Computed values

At the HSE06 level, the point defect In(Mo) in molybdenum(VI) oxide-II [P2_1/m] (on 1 of 8 sublattice sites) (remark: doubtful: it includes the strain energy of another functional's geometry) shows a substitution energy of 7.23 eV.
At the r²SCAN+D3(BJ)-ATM level, the neutral point defect V(Ta) (site 7 of 7) in ordered Ta1.75Nb0.25C [P3m1] (48-site supercell, all Δμ = 0 relative to the elemental phases) shows a formation energy of 5.44 eV.
At the SevenNet-0 (machine-learned potential) level, the gadolinium silver germanide GdAgGe [P-62m] shows a formation energy of -0.67 eV per atom.
At the HSE06 level, a (110) film of ZrTaRu (about 11 Å thick, with Co for the outermost Ru) shows a magnetic moment of 0.06 μB per atom.
According to r2SCAN, the (110) surface of Ca2Sn2AsP [P4mm] (5.9 Å film) has a mean distance to the nearest neighbour of 2.627 Å, a distance between the film's outermost nuclei of 3.225 Å and a shortest distance between two atoms of 2.464 Å.
At the vdW-DF-cx level, Au1 N2 Sb1 Ti4 [P-6m2] shows a density of states within about 0.4 eV of the Fermi level of 0.712 states/eV per atom.
At the HSE06 level, the calcium palladium indium germanide Ca3PdIn3Ge2 [P31m] (remark: doubtful: the k-mesh, or the interpolation on it, may be too coarse) shows a density of states within about 0.4 eV of the Fermi level of 0.257 states/eV per atom.
At the PBEsol level, a neutral Y-on-In antisite in Y3NiIn3Si2 [P31m] (27-atom cell) shows a density of states within about 0.4 eV of the Fermi level of 0.497 states/eV per atom.
At the HSE06 level, Co3Pd intermetallic [P-6m2] shows a calculated band gap of 0.00 eV.
At the HSE06 level, the (001) surface of As1 Bi1 S3 [Pnma] (13.0 Å thick film) shows a calculated smallest direct gap of 1.652 eV.
According to MACE-MPA-0 (machine-learned potential), the (100) surface of Ni1 P3 Si2 [Imm2] (3.5 Å thick film) has a surface energy of 0.62 J/m².
According to SevenNet-l3i5 (machine-learned potential), the neutral point defect V(S) (site 1 of 4) in Cd5 S4 Te2 Zn1 [P3m1] (36-site supercell, all Δμ = 0 relative to the elemental phases) has a formation energy of 2.79 eV.